{"formula": "GeSi4C5", "sg": "R3m", "case": "-1.5% biaxial strain in the (0001) plane", "xc": "DFT (PBE)", "lattice constant a [Å]": 3.078, "lattice constant c [Å]": 38.52, "density [g/cm³]": 3.861, "mean distance to the nearest neighbour [Å]": 1.890, "shortest distance from Ge to its first shell of neighbours [Å]": 1.920, "longest distance from Ge to its first shell of neighbours [Å]": 1.997}
{"formula": "hexagonal ordered Ba0.5Sr0.5MnO3", "sg": "P-6m2, #187", "case": "ferromagnetic configuration", "xc": "DFT (PBEsol)", "lattice constant a [Å]": 5.550, "lattice constant c [Å]": 4.836, "density [g/cm³]": 5.546, "mean distance to the nearest neighbour [Å]": 2.074}
{"formula": "MnCu2As", "sg": "I41/amd", "xc": "DFT (PBE)", "lattice constant a [Å]": 3.644, "lattice constant c [Å]": 33.28}
{"formula": "hexagonal Fe7Co", "sg": "P-6m2, #187", "xc": "DFT (PBEsol)", "lattice constant a [Å]": 2.428, "lattice constant c [Å]": 15.38, "density [g/cm³]": 9.519, "mean distance to the nearest neighbour [Å]": 2.371}